LiNi3Ga4 (space group Im-3m, No. 229) | r²SCAN | energy of formation: -0.32 eV per atom
Bi3GaO6 (space group Cmc21, No. 36) | r2SCAN+rVV10 | energy of formation: -1.49 eV per atom
Zr2GaN (space group P63/mmc, No. 194), single boron impurity atom | r²SCAN | heat of solution of B on N's site: -1.09 eV | heat of solution of B on N's site at saturation: 0.21 eV | change of volume by one atom of B on N's site: 6.9 Å³
Al15C8SbS8 (space group C2, No. 5) | HSEsol | energy of formation: -0.54 eV per atom
MgTiN2 (space group R-3m, No. 166), (10-14) face | r2SCAN+rVV10 | surface energy: 1.44 J/m²
HfZr2O (space group Pnna), (210) surface | r²SCAN (remark: on (210), next to Hf and Zr) | barrier to splitting adsorbed N2 in r2SCAN: 0.26 eV | energy of N2's fragments side by side in r2SCAN: -7.83 eV
Ti2Mo2C3 (space group C2/m, No. 12), (31-1) face | r²SCAN | surface energy: 1.99 J/m²
Zr16GeSi7 (space group I422) | r²SCAN | energy of formation: -0.82 eV per atom
ordered GdIn0.125Al0.875O3 (space group P-1, No. 2) | r²SCAN | bulk modulus: 199 GPa
cubic Cs2NaSbCl6 | r2SCAN+rVV10 | energy of formation: -1.86 eV per atom
Cd2P2O7 (space group C2/c, No. 15) | r²SCAN | density: 4.84 g/cm³ | energy above competing phases: -26 meV/atom | cohesive energy: 4.74 eV/atom [measured: Cd2P2O7 (P-1): density 4.965 g/cm³]
K2MgSnTe4 (space group I-42m, No. 121) | r²SCAN | shear modulus: 11 GPa | Young's modulus: 29 GPa
Mo3Al2Si4 (space group C2, No. 5) | r²SCAN | energy of the cheapest swap of two unlike atoms: 0.04 eV
CoB2O4 (space group C2/c, No. 15) | r2SCANh | volume: 7.8 Å³ per atom
TiPdCu2 (space group Pmmn, No. 59), (001) face | r²SCAN | surface energy: 1.87 J/m²
Hf4N3 (space group C2/m, No. 12), neutral vacancy on the nitrogen sublattice, nitrogen chemical potential at its upper limit | r²SCAN | defect formation energy: 3.81 eV